Calculated properties

With r²SCAN ΔSCF, we obtain for a defect pair of F in an interstitial position and a substitutional Bi atom in diamond-cubic germanium (space group Fd-3m) (at the measured lattice, charge 0, atom: Bi with 4 Ge at 2.68 to 2.80 Å, part of the defect) (remark: such values missed their lab check, which had only other elements; one k-point can split like atoms by about 0.3 eV; the frozen core may make Bi's shifts too large) a ΔEB(Bi 4f) relative to Bi_Ge (q = +1) of -0.48 eV, an initial-state term of ΔEB(Bi 4f) (reference: Bi on the Ge site, defect charge +1) of -0.48 eV and a core-hole screening contribution to the Bi 4f binding-energy shift with respect to substitutional Bi_Ge with charge +1 of 0.00 eV.